SevenNet-l3i5 (machine-learned potential) gives Ni3Zn3GaSb (space group No. 38) a B0 of 123 GPa. PET-OMat-S (machine-learned potential) predicts that IrPtSi2 (space group No. 26) has a B0 of 196 GPa. GFN1-xTB (tight binding) gives copper a B0 of 72 GPa. Experimentally, it has a bulk modulus of 142 GPa (fcc). PET-OMat-S (machine-learned potential) predicts that CrFeCo4Ge2 (space group R-3m) has a B0 of 182 GPa.